| crystal | symmetry | case | functional | remark | result |
|---|---|---|---|---|---|
| interstitial metal atom, Al, in a-SiN:H with hydrogen concentration of 20 at.% | - | charge state +2, E_F at midgap, averaged over the lowest-energy site of each cell | r2SCAN+rVV10 on r2SCAN geometries | not checked against measurements; the glass is a bond-switching model; charge or spin leaves the guest in some cells; the guest binds to a flaw of the glass in some cells | formation energy in the Al-rich limit (bulk Al reference) 1.43 eV; insertion energy relative to an isolated Al atom -2.31 eV |
| (101) surface of α-cristobalite SiO₂ with a single-silanol density of 4.9 nm⁻² | - | C atom (in CH3Al; bonded to 3 H and Al) of the adsorbed product of the step O-AlMe2* + H → O-AlMe* + CH4 (earlier: AlMe3 monomer binds at O-H and loses Me as CH4), areal coverage of 0.61 per square nanometer | PBEsol ΔSCF on r2SCAN+rVV10 geometries | its lab check passed, but had no case like this; the product may have lower forms | carbon 1s ionisation energy referred to the adsorbate-free surface's vacuum level after calibration against a single measured line 289.21 eV |
| wurtzite zinc(II) oxide | P6₃mc, hexagonal | Pd at the Zn position, net magnetization 2 μB (q = 0), 1 μB (q = -1) | HISS + one-dimensional multiphonon theory with HSE06 coupling | such values missed their lab check badly, and real capture can be far faster | electron trapping cross-section at room temperature, direct multiphonon mechanism, trap charge 0 before capture 5.5e-16 cm² |
| water attack facilitated by H₃PO₄(aq) on the SiN_x model cluster Si(NHSiH₃)₂(OH)-NHSiH₃ with rupture of the Si–N bond | - | 3 additional explicit H₂O, etchant at 1 mol L⁻¹, associative reaction path | ωB97M-V/SMD//B3LYP-D4 | this method missed its lab check | electronic energy change from the isolated reactants to intermediate 3 (adduct) -68.0 kJ mol⁻¹; electronic energy of the fourth transition state relative to the separated reactants (2 H transfers) -58.3 kJ/mol; ΔE_elec of adduct IM4 relative to the isolated reactants -76.7 kJ mol⁻¹; ΔE_el(INT5, adduct) vs. separated reactants -70.6 kJ mol⁻¹; electronic energy of the sixth transition state relative to the separated reactants (Si-N breaks) -49.3 kJ/mol; E_elec(PC) rel. to isolated reactants -84.4 kJ mol⁻¹ |
| monoclinic HfO2 | P21/c | Ba on Hf's site next to interstitial H, charge -3, C1 symmetry, atom: the defect's H, with 3 Hf, 4 O and 1 Ba as neighbours | r²SCAN | may depend on the cell's size and k-points | on-site force constant along the stiffest axis (all other atoms fixed) 6.45 eV/Å²; self-force constant along the middle principal axis with the rest of the lattice frozen 6.01 eV/Å²; smallest eigenvalue of the on-site force-constant matrix with all other atoms held fixed 3.04 eV/Å²; harmonic zero-point energy difference (H minus D) 63 meV |
| Al(C₂H₅)₃Cl* → Al(C₂H₅)₂Cl* + C₂H₅* on Al/Co-terminated CoAl(110) | - | - | harmonic transition-state theory on r2SCAN+rVV10//rev-vdW-DF2 | the same calculation in rev-vdW-DF2 missed its lab check on barriers; close to its periodic image, so may depend on the cell's size; the barrier may be too low, as DFT didn't follow the whole path; the slab's lower magnetic state isn't used | log10 k_fwd (s⁻¹) at 200 °C 12.1; log10 k_fwd (s⁻¹) at 300 °C 12.3; log10 k_fwd (s⁻¹) at 400 °C 12.4; log10 k_b (s⁻¹ per site, unit coverages) at 300 °C 4.8 |
| an extra Co atom in amorphous Si3N4 | - | charge 0, mean over cells | r²SCAN | a learned potential made the glass; charge or spin leaves the guest in some cells; an electronic state is unsure | Bader charge of Co at the migration saddle point 0.35 e; total magnetic moment at the transition state of migration 1.5 μ_B; first-neighbor distance of Co at the saddle point for migration 1.89 Å; strain energy of the glass at the transition state of migration 2.45 eV |
| OH-terminated amorphous InGaZnO₄ (6.9 OH nm⁻²) | - | reaction O-H* + HfCl4 → O-HfCl3* + HCl at a full inhibitor layer of butanethiol (bound by BuSH + OH* → C4H9S* + H2O; 5.2 per nm²), less one molecule per cell,, in-plane cell area 1.16 nm², pressure of the gas 10 Pa | transition-state theory on r2SCAN+rVV10 | not checked against measurements; from a constrained structure, not a true saddle; one patch of a glass that a learned potential made; the separated products may be too high; the slab has a lower form; the true top may be higher; with estimated vibrations | base-10 logarithm of the per-site net rate in s⁻¹ at 150 °C, assuming no competing reactions 2.7; base-10 logarithm of the per-site net rate in s⁻¹ at 250 °C, assuming no competing reactions 1.8; base-10 logarithm of the per-site net rate in s⁻¹ at 350 °C, assuming no competing reactions 1.2 |
| H/Cu(100) with 15.8 H atoms nm⁻² adsorbed on the originally clean surface | - | A = 1.01 nm² per surface cell | rev-vdW-DF2//r2SCAN+rVV10 | a rebuilt layer, which a real surface needn't reach; r2SCAN+rVV10 missed its lab check on level shifts | work function Φ 4.89 eV; Φ(modified) − Φ(unmodified) 0.13 eV |
| additional lanthanum atom in an amorphous SiOCN matrix containing 11% hydrogen | - | ensemble mean over amorphous models, lowest-energy site in each | PBEsol on r2SCAN geometries | not checked against measurements; the glass is a bond-switching model; charge or spin leaves the guest in some cells | (+1/0) donor level above the valence band 2.89 eV |
| gas-phase dissociation HfCpMe → HfCp + CH3 | - | - | CCSD(T)//ωB97X-D3(BJ) | not checked against measurements; spin-contaminated | bond cleavage energy at 0 K 2.95 eV |
| the gas-phase ion-pair formation e⁻ + Bi(NMe2)2 → Bi(NMe2)⁺ + NMe2⁻ + e⁻ | - | - | ωB97M-V//ωB97X-D3(BJ) | not checked against measurements | thermochemical onset at 0 K 7.86 eV |
| Mo3Ir | Pm-3n | r2SCAN structure | HSE06 + Boltzmann transport with a constant mean free path | not checked against measurements; the lattice has imaginary phonons at 295 K in one or more functionals | transverse orbital magnetoresistance ratio averaged over three axes for field times mean free path of 100 T nm 4.2 %; transverse orbital magnetoresistance ratio averaged over three axes for field times mean free path of 1000 T nm 71 %; orbital LMR at B × MFP = 100 T nm (mean of three axes) 2.0 %; orbital LMR at B × MFP = 1000 T nm (mean of three axes) 21 % |
| amorphous Ga-Zn-O with Ga:Zn = 5:1 | - | O atom (bonded to 3 Ga; 2.83 Å from the defect) at an O vacancy (charge 0; the missing O was bonded to 3 Ga; nearest metals Ga at 1.6 Å, Ga at 1.6 Å, Ga at 2.3 Å, Ga at 3.3 Å and Ga at 3.7 Å) | LAK on r2SCAN geometries | such values missed their lab check; a learned potential made the glass | ¹⁷O QCC (C_Q) 5.19 MHz |
| clean (0001) surface of ruthenium | - | full inhibitor layer of acetic acid (bound by AcOH → C2H3O2* + ½ H2), 7.6 molecules per nm² in a 1.57 nm² surface cell | optB88-vdW//r2SCAN+rVV10 | r2SCAN+rVV10 missed its lab check on layers' densities and losses | mean reaction energy per molecule -1.53 eV; reaction energy for returning the most weakly bound molecule to the layer -1.20 eV |
| H_i near the interfaces of Hf₀.₅Zr₀.₅O₂ with a SiO₂ interlayer on Si(001) | - | 2.0 Å into the amorphous Hf0.5Zr0.5O2 from interface 3, the second interface of SiO2 with Hf0.5Zr0.5O2, bonded to 1 O at charge +1, bonded to 1 Hf + 1 Zr at charge -1 | r²SCAN | one site in one model; shallow levels aren't counted; its depth differs with its charge | stable charge state at the Si VBM 1 e; stable charge q with the Fermi energy at the bottom of the Si conduction band -1 e |